Calculated properties

We ran r2SCAN on the Σ7(321)[-111] symmetric tilt GB of CsCl-type NiAl with Si replacing Al (1.09 solute atoms per nm²) and found that its minimum Si-Ni internuclear distance is 2.29 Å, its minimum Si-Al internuclear distance is 2.64 Å, its net atomic charge of the Si solute from Bader analysis is -0.06 e and its extra boundary-normal displacement of the grains compared with the clean boundary (positive = expansion) is -0.01 Å.